Computed values

A Ga atom (bonded to 4 O; 2.54 Å from the defect) at interstitial H (charge -1; as H on metal; nearest metals Ga at 1.5 Å, Ga at 2.5 Å, Ga at 2.6 Å, Zn at 3.2 Å and Ga at 3.4 Å) in low-density a-InGaZnO4 model with ρ = 5.53 g·cm⁻³ was studied in DFT-r2SCAN (remark: not checked against measurements; a learned potential made the glass; usually not the lowest form at this charge; includes a lasting rearrangement of the glass; without the cell's charged background, about 0.2 eV higher per unit of positive charge; with the core hole its sign may differ), where its initial-state contribution to the Ga 1s binding energy shift from the average over Ga atoms in the defect-free film equals -0.49 eV and its Ga 1s binding energy shift in the initial-state approximation, relative to the same atom without the defect equals -0.28 eV.